First-principles data

According to r2SCAN meta-GGA, Ga1 P1 (space group P6_3/mmc) has a formation energy from the elements of 0.01 eV atom⁻¹. Experimentally, Ga1 P1 (F-43m) has a formation enthalpy of -103.8 kJ/mol (from red phosphorus). According to r2SCAN meta-GGA, Cu4 Ni1 Zn4 (space group I4/mmm) has a formation energy from the elements of -0.10 eV atom⁻¹. At the HSE06 hybrid DFT level, Nb1 O6 Ta1 Zn1 (space group Pbcn) shows a formation energy from the elements of -2.56 eV atom⁻¹. At the r²SCAN+rVV10 level, Ge1 Te1 Ti1 (space group P4/nmm) shows a formation energy from the elements of -0.65 eV atom⁻¹. According to r2SCAN meta-GGA, Ir1 S4 Th6 (space group Cmcm) has a formation energy from the elements of -1.63 eV atom⁻¹. At the r2SCAN meta-GGA level, N3 Ti2 Zn1 (space group R3m) shows a formation energy from the elements of -1.30 eV atom⁻¹. At the r²SCAN+rVV10 level, Ga2 Mg3 Te4 (space group I4_1/amd) shows a formation energy from the elements of -0.75 eV atom⁻¹. According to GGA-PBEsol, K1 Na1 O6 Ta1 W1 (space group R3m) has a formation energy from the elements of -2.45 eV atom⁻¹. According to r2SCAN meta-GGA, As3 Ga1 In2 Mg2 Se3 Zn1 (space group Pmm2) has a formation energy from the elements of -0.79 eV atom⁻¹. At the HSE06 hybrid DFT level, Cd1 Hg1 O2 (space group R-3m) shows a formation energy from the elements of -0.69 eV atom⁻¹. According to r2SCAN meta-GGA, Cu16 O7 (space group I-43m) has a formation energy from the elements of -0.42 eV atom⁻¹. According to r²SCAN+rVV10, In1 N2 Tm1 (space group R-3m) has a formation energy from the elements of -1.11 eV atom⁻¹. According to r2SCAN meta-GGA, As3 O6 Sb1 (space group R3c) has a formation energy from the elements of -1.23 eV atom⁻¹. According to r²SCAN+rVV10, Cu3 P1 (space group P6_3cm) has a formation energy from the elements of -0.04 eV atom⁻¹. Experimentally, Cu3 P1 (P63cm) has a formation enthalpy of -36.2 kcal/mol (298 K). At the r2SCAN meta-GGA level, Mo2 Tc1 (space group I4/mmm) (nonmagnetic calculation) shows a formation energy from the elements of 0.05 eV atom⁻¹. According to GGA-PBEsol, Ge1 Li1 Mg4 Pd4 Sb3 (space group R3m) has a formation energy from the elements of -0.60 eV atom⁻¹. According to r2SCAN meta-GGA, double perovskite Ca2AlTaO6 has a formation energy from the elements of -3.37 eV atom⁻¹. At the r2SCAN meta-GGA level, TiSb (space group P63/mmc) shows a formation energy from the elements of -0.51 eV atom⁻¹. According to r2SCAN meta-GGA, TlAcO3 (space group P21/m) has a formation energy from the elements of -2.19 eV atom⁻¹. According to r²SCAN+rVV10, SiPF7 (space group R3m) has a formation energy from the elements of -2.99 eV atom⁻¹. At the r2SCAN meta-GGA level, Os2 Ru1 Zr6 (space group I4/mcm) shows a formation energy from the elements of -0.40 eV atom⁻¹. According to r2SCAN meta-GGA, monoclinic Cu2SiS3 has a formation energy from the elements of -0.55 eV atom⁻¹. According to r2SCAN meta-GGA, LiY3S4 (space group Pm-3m) has a formation energy from the elements of -2.23 eV atom⁻¹. At the r2SCAN meta-GGA level, Al2 Au1 Li1 (space group F-43m) shows a formation energy from the elements of -0.29 eV atom⁻¹. According to revTPSS, In1 Os3 Y2 (space group R-3m) has a formation energy from the elements of -0.11 eV atom⁻¹. At the r²SCAN+rVV10 level, Ge2 Te3 (space group R-3m) shows a formation energy from the elements of -0.01 eV atom⁻¹. According to r2SCAN meta-GGA, Ba1 Ca1 O4 Ti1 (space group P2_1/c) has a formation energy from the elements of -3.29 eV atom⁻¹. At the r2SCAN meta-GGA level, CdSnP14 (space group Pnma) shows a formation energy from the elements of -0.08 eV atom⁻¹. At the r²SCAN+rVV10 level, AsTe2 (space group P21/c) shows a formation energy from the elements of 0.04 eV atom⁻¹. According to r2SCAN meta-GGA, Hg1 Nb1 O3 (space group P4_12_12) has a formation energy from the elements of -2.14 eV atom⁻¹. According to r2SCAN meta-GGA, Ge1 Si7 Ta4 (space group P6_222) has a formation energy from the elements of -0.42 eV atom⁻¹. According to HSE06+D3, Cu1 H1 Nb2 S4 (space group Pmma) has a formation energy from the elements of -1.00 eV atom⁻¹.